Calculated properties

## Ba6IrO (space group P-31m, no. 162)
r2SCAN+rVV10 results
elastic constant (C11): 21.2 GPa
elastic constant (C12): 5.4 GPa
elastic constant (C13): 5.8 GPa
elastic constant (C33): 43.1 GPa
elastic constant (C44): 1.5 GPa
elastic constant (C15): 2.3 GPa

## La3Pd8Zn3 (space group C2/m, no. 12)
DFT (r2SCAN) results
volume: 19.1 Å³ per atom

## AlIr2Ti (space group I4/mmm, no. 139)
DFT (r2SCAN) results
width of hyperbolic range: 1.28 eV
mean interband ε2 from 800 to 2500 nm: 3.9

## InSr2Zn5 (space group Cmcm, no. 63)
DFT (r2SCAN) results
absorption of a small sphere in water (400 to 700 nm): 22 μm²/μm³
absorption of a small sphere in water (700 to 1350 nm): 4.5 μm²/μm³

## Cs2TlUCl6 (space group Pmmn)
r2SCAN+U results
other spins edge below the valence band top: 2.58 eV
other spins edge above the conduction band bottom: 0.17 eV

## C13H13N5S (space group P-1, no. 2)
r2SCAN+rVV10 results
nearest neighbours (H–N): 1.04 Å
nearest neighbours (C–H): 1.08 Å
nearest neighbours (C–N): 1.15 Å
nearest neighbours (C–S): 1.63 Å

## Ge3La2Pd3 (space group Pmmn, no. 59)
DFT (r2SCAN) results
nearest neighbours (Pd–Ge): 2.49 Å
nearest neighbours (La–Ge): 3.26 Å
nearest neighbours (La–Pd): 3.28 Å

## CuFe8Mn3O16 (space group R3m, no. 160)
r2SCAN+U results
electrons per atom (filled shells, O 2p): 5.2
band centre from the Fermi level (filled shells, O 2p): -3.86 eV

## LiNd3S7Si (space group P6_3, no. 173)
DFT (r2SCAN) results
remark: 4f levels left out
energy above hull: 0.0 meV/atom
density: 4.45 g/cm³

## CaLaMg2 (space group Fm-3m, no. 225)
DFT (r2SCAN) results
volume: 31.4 Å³ per atom

## CdCl6CrRb2 (space group I4/mmm, no. 139)
r2SCAN+U+rVV10 results
nearest neighbours (Cr–Cl): 2.40 Å
nearest neighbours (Cd–Cl): 2.51 Å
nearest neighbours (Rb–Cl): 3.57 Å

## Ba2Cu3 (space group R-3m, no. 166)
DFT (r2SCAN) results
mean Bader basin volume (Ba): 30.1 Å³
mean Bader basin volume (Cu): 27.8 Å³

## C26H36Cd2N2S6 (space group P-1, no. 2)
r2SCAN+rVV10 results
formation energy: -0.08 eV per atom

## CsO3Pt (space group P6_3/mmc, no. 194)
DFT (r2SCAN) results
mean Bader basin volume (Cs): 35.7 Å³
mean Bader basin volume (Pt): 12.7 Å³
mean Bader basin volume (O): 15.3 Å³

## Ir2TaV (space group P4/mmm, no. 123)
DFT (r2SCAN) results
remark: With all its spins parallel, the crystal lies 10 meV per spin above this order in r2SCAN, which is far more than in the model. So its spins don't follow the model, and none of these values can be relied on
mean spins with what they induce (V): 0.87 μB

## AuGaIrLa2 (space group P2_1/m, no. 11)
DFT (r2SCAN) results
calculated band gap: 0.00 eV

## NiPd2 (space group I4/mmm)
DFT (r2SCAN) results
formation energy: -0.02 eV per atom

## Au6CrPd (space group P4/mmm, no. 123)
r2SCAN + spin-orbit coupling results
magnetic anisotropy constant: 0.61 MJ/m³
magnetic anisotropy energy: 0.52 meV per magnetic atom

## ClIS2Sc2 (space group Pmm2, no. 25)
r2SCAN+rVV10 results
mean Bader charge (Sc): 1.89 e
mean Bader charge (S): -1.25 e
mean Bader charge (I): -0.57 e
mean Bader charge (Cl): -0.71 e

## CsIO6V (space group P312, no. 149)
hybrid DFT (HSE06) results
calculated least direct gap: 3.08 eV
calculated band gap with spin-orbit coupling: 2.95 eV

## Ni7ZnAs2 (space group I4/mmm)
DFT (r2SCAN) results
states at the Fermi level: 0.49 per eV per atom

## CdCl8SnSr2 (space group P2/m, no. 10), 119Sn Mössbauer effect
r2SCAN+rVV10 results
isomer shift against CaSnO3 or SnO2 (Sn): 4.38 mm/s
quadrupole splitting (Sn): -0.35 mm/s
field gradient Vzz (Sn): 4.18 ×10²¹ V/m²
field gradient's asymmetry (Sn): 0.04

## As2PtSr (space group Cmcm, no. 63)
DFT (r2SCAN) results
field gradient Vzz (Sr): 1.18 ×10²¹ V/m²
field gradient's asymmetry (Sr): 0.27
quadrupole coupling size (Sr): 8.68 MHz
highest NQR line (Sr): 1.44 MHz

## C9H6Br2Cl2N4O2 (space group P-1, no. 2)
hybrid DFT (HSE06) results
calculated least direct gap: 1.80 eV
calculated band gap with spin-orbit coupling: 1.67 eV